DFT results

When a (110)-oriented surface of AlRh4 in No. 87 (slab thickness = 8.4 Å) is calculated with PBEsol, the DOS near E_F (about ±0.2 eV) is 1.332 states/eV per atom.
When a (001)-oriented surface of CuNi in No. 141 (slab thickness = 5.2 Å) is calculated with r²SCAN+SOC, the DOS near E_F (about ±0.2 eV) is 0.861 states/eV per atom, the maximum spin magnetic moment on a single atom is 0.740 Bohr magnetons and the magnitude of the largest atomic orbital magnetic moment is 0.069 Bohr magnetons.
We ran r2SCAN on a sheet of TaPtS2Se2 in Cm (4 layers) and found that its DOS near E_F (about ±0.2 eV) is 0.576 states/eV per atom.
We ran r²SCAN+rVV10 on a (10-10)-oriented surface of Cu5Ni in No. 164 (slab thickness = 4.3 Å) and found that its DOS near E_F (about ±0.2 eV) is 0.552 states/eV per atom, its spin polarization near E_F is -38.51 % and its maximum spin magnetic moment on a single atom is 0.648 Bohr magnetons.
We ran HSE06 on a (110)-oriented surface of AlNb2Ta in No. 123 (slab thickness = 9.5 Å) and found that its DOS near E_F (about ±0.2 eV) is 0.644 states/eV per atom.
When a (0001)-oriented surface of rhombohedral Ni3Se2 (slab thickness = 14.2 Å) is calculated with r2SCAN, the DOS near E_F (about ±0.2 eV) is 0.678 states/eV per atom.
When a (110)-oriented surface of MoSi2Ta3 in No. 42 (slab thickness = 8.7 Å) is calculated with PBEsol, the DOS near E_F (about ±0.2 eV) is 0.725 states/eV per atom.
When a 2D sheet of PtSe3TaTe in No. 8 (1-layer slab) is calculated with rev-vdW-DF2, the DOS near E_F (about ±0.2 eV) is 0.616 states/eV per atom.
We ran r²SCAN+SOC on the (100) surface of Ti5WGe2Si2 in Cmmm (3.5 Å film) and found that its DOS near E_F (about ±0.2 eV) is 1.147 states/eV per atom.
We ran r2SCAN on the (0001) surface of TiW3 in R-3m (4.6 Å film) and found that its DOS near E_F (about ±0.2 eV) is 1.351 states/eV per atom.
When AgInSe2 in No. 166 is calculated with OFR2, the DOS near E_F (about ±0.2 eV) is 0.289 states/eV per atom and the average Fermi velocity is 3.728 10⁵ m/s.
We ran HSE06 on a (100)-oriented surface of Au3Yb in No. 59 (slab thickness = 4.9 Å) (remark: doubtful) and found that its DOS near E_F (about ±0.2 eV) is 0.295 states/eV per atom.
When a 2D sheet of HfSe6TaTi in No. 8 (1-layer slab) is calculated with r²SCAN+D3(BJ)+SOC, the DOS near E_F (about ±0.2 eV) is 0.409 states/eV per atom.
We ran r²SCAN+rVV10 on Ga5Ni4Ru in No. 123 and found that its DOS near E_F (about ±0.2 eV) is 0.462 states/eV per atom.
When a (110)-oriented surface of Cr2TaW in No. 225 (slab thickness = 4.3 Å) is calculated with HSE06, the DOS near E_F (about ±0.2 eV) is 0.672 states/eV per atom.
We ran r2SCAN on a (100) film of SrPtAuSn2 (about 9 Å thick (on the ordered crystal's own axes), with Pb for the outermost Sn) (remark: doubtful) and found that its DOS near E_F (about ±0.2 eV) is 0.472 states/eV per atom.
We ran PBEsol+D3(BJ) on a (10-10)-oriented surface of GaMg2 in No. 194 (slab thickness = 10.8 Å) (remark: doubtful) and found that its DOS near E_F (about ±0.2 eV) is 0.347 states/eV per atom.
When SnTa5 in No. 65 is calculated with MS-B86bl, the DOS near E_F (about ±0.2 eV) is 0.713 states/eV per atom.
We ran r2SCAN on a (101)-oriented surface of MgS4Y8 in No. 87 (slab thickness = 3.7 Å) and found that its DOS near E_F (about ±0.2 eV) is 1.268 states/eV per atom.
When a (100)-oriented film of Pt5Rh (thickness of about 10 Å, with substitution of the outermost Pt by Ni) is calculated with PBEsol, the DOS near E_F (about ±0.2 eV) is 1.713 states/eV per atom, the spin polarization near E_F is -23.94 % and the maximum spin magnetic moment on a single atom is 0.915 Bohr magnetons.
We ran HISS on a (110)-oriented surface of PbYb in No. 123 (slab thickness = 7.5 Å) (remark: doubtful) and found that its DOS near E_F (about ±0.2 eV) is 0.657 states/eV per atom.
We ran HSE12s on the (100) surface of LaAg2Al2 in I4/mmm (6.7 Å film) and found that its DOS near E_F (about ±0.2 eV) is 0.623 states/eV per atom.
When the (010) surface of Sc6PtCu5 in Cmmm (20.5 Å film) is calculated with HSE06, the DOS near E_F (about ±0.2 eV) is 0.543 states/eV per atom.
When a (11-20)-oriented surface of N2SbU2 in No. 164 (slab thickness = 7.6 Å) is calculated with LDA, the DOS near E_F (about ±0.2 eV) is 2.159 states/eV per atom, the spin polarization near E_F is 77.54 % and the maximum spin magnetic moment on a single atom is 1.059 Bohr magnetons.